Calculated properties

With r2SCAN+rVV10 shifted to the HSE06 gap, we obtain for RbNaCdTe2 (space group I-4m2, tetragonal) an ordinary index n_o at 589 nm (E ⊥ c) of 2.69 and a refractive index along the c axis at 589 nm of 2.84.